DFT results

Q: What does r2SCAN give for Li2V3Se4 (No. 164)?
A: The formation energy is -1.13 eV per atom.

Task: estimate the r2SCAN result for LiAu2Ge (No. 225).
Answer: spin polarisation of the current, negative for the minority spin 0.00 %, lowest plasma frequency of any direction 5.60 eV, highest plasma frequency of any direction 5.60 eV, resistivity times mean free path 15.7 10⁻¹⁶ Ω m², resistivity times mean free path, along the best axis 15.7 10⁻¹⁶ Ω m² and resistivity times mean free path, along the worst axis 15.7 10⁻¹⁶ Ω m²

Q: What does r2SCAN give for ScTi2W3C6 (R3m)?
A: The volume is 10.4 Å³ per atom.

Q: What does r2SCAN give for the ErNiZnSi2(112) surface (No. 129) (ISPIN = 1)?
A: The surface energy is 1.35 J/m².

Task: estimate the a learned potential, on a structure that the potential relaxed and DFT didn't result for HfBe2C2 (No. 164).
Answer: volume by a learned potential, on a structure that it relaxed and DFT didn't 9.16 Å³ per atom, formation energy by a learned potential, on a structure that it relaxed and DFT didn't -0.589 eV per atom and energy above rivals by a learned potential, on a structure that it relaxed and DFT didn't 65 meV per atom

Task: estimate the Boltzmann equation in r²SCAN result for ZnGa2GeN4 (No. 121) (temperature: 300).
Answer: mean lattice thermal conductivity in r2SCAN at 300 K 88.5 W/(m K), lattice thermal conductivity in its worst direction at 300 K by the Boltzmann equation in r2SCAN 86.90 W/(m K), ratio of the best direction's lattice thermal conductivity to the worst's at 300 K by the Boltzmann equation in r2SCAN 1.06, mean width of the phonons, as a share of their frequency, at 300 K by the Boltzmann equation in r2SCAN 0.39 % and share of the lattice thermal conductivity that is tunnelling between modes at 300 K by the Boltzmann equation in r2SCAN 0.20 %

Task: estimate the G0W0@r²SCAN result for SnTa2O6 (Pbcn) (start: r²SCAN, carriers: holes).
Answer: hole mass by G0W0, in the lightest direction 2.64 mₑ, hole mass by G0W0, in the heaviest direction 8.26 mₑ, assured density-of-states mass of the holes by G0W0 2.53 mₑ, complexity factor of the holes by G0W0 1.5 and assured complexity factor of the holes by G0W0 1.0

Q: What does PBEsol give for Sc3Ir4Al (No. 123)?
A: The volume is 15.5 Å³ per atom.

Q: What does Boltzmann equation in PET-MAD, on a structure that the potential relaxed and DFT didn't give for rutile stannic oxide (No. 136) (temperature: 300, grain: 20)?
A: The mean lattice thermal conductivity in grains of 20 nm at 300 K by the Boltzmann equation in a learned potential is 12.05 W/(m K).

Q: What does r2SCAN give for La6YCd (No. 155) (spin-orbit: if heavy)?
A: The logarithmic mean energy of the phonons that couple in r2SCAN, with any correction for spin-orbit coupling is 6.4 meV, the London penetration depth without defects in r2SCAN, with any correction for spin-orbit coupling is 130 nm, the coherence length without defects is 11 nm, the spread of the superconducting gap over the Fermi surface in r2SCAN, with any correction for spin-orbit coupling is 18 % and the product of λ and the phonons' mean square energy in r2SCAN, with any correction for spin-orbit coupling is 88 meV².

Q: What does AMSET without the carriers' screening of phonons (r²SCAN's bands fitted to HSE06's, with spin-orbit coupling) give for Ru2ZnGa4Ge (P42/m) (temperature: 600, bands: hse06, carriers: holes, doping: 19)?
A: The Seebeck coefficient with 10¹⁹ holes per cm³ at 600 K by AMSET is 391 μV/K, the peak power factor with holes at 600 K by AMSET is 37.0 μW/(cm K²), the peak power factor with holes at 600 K by AMSET along the best axis is 49.8 μW/(cm K²), the ratio of the best axis's peak power factor with holes at 600 K by AMSET to the worst axis's at that doping is 1.6 and the peak figure of merit with holes at 600 K for an assumed lattice is 1.25.

Task: estimate the HSE06 result for CuBe2BS4 (No. 121).
Answer: calculated least direct gap 3.50 eV

Q: What does Boltzmann equation in the hybrid HSE06 give for LuCuO2 (R-3m) (temperature: 300)?
A: The mean lattice thermal conductivity at 300 K by the Boltzmann equation in HSE06 is 27.28 W/(m K), the lattice thermal conductivity in its worst direction at 300 K by the Boltzmann equation in HSE06 is 23.61 W/(m K), the ratio of the best direction's lattice thermal conductivity to the worst's at 300 K by the Boltzmann equation in HSE06 is 1.47, the mean width of the phonons, as a share of their frequency, at 300 K by the Boltzmann equation in HSE06 is 1.34 % and the share of the lattice thermal conductivity that is tunnelling between modes at 300 K by the Boltzmann equation in HSE06 is 0.34 %.

Task: estimate the Boltzmann equation in PET-MAD, on a structure that the potential relaxed and DFT didn't result for CaCo2O4 (No. 11) (temperature: 300).
Answer: mean lattice thermal conductivity at 300 K by the Boltzmann equation in a learned potential 26.54 W/(m K), lattice thermal conductivity in its best direction at 300 K by the Boltzmann equation in a learned potential 34.80 W/(m K), lattice thermal conductivity in its worst direction at 300 K by the Boltzmann equation in a learned potential 12.72 W/(m K), ratio of the best direction's lattice thermal conductivity to the worst's at 300 K by the Boltzmann equation in a learned potential 2.74, mean lattice thermal conductivity with one isotope of each element at 300 K by the Boltzmann equation in a learned potential 26.93 W/(m K) and mean width of the phonons, as a share of their frequency, at 300 K by the Boltzmann equation in a learned potential 0.55 %

Task: estimate the r2SCAN result for TbAl (Pm-3m).
Answer: volume 23.4 Å³ per atom

Task: estimate the r2SCAN result for the Mg2Zr2(TeO6)(BO3)2(100) surface (No. 5).
Answer: surface energy 1.38 J/m²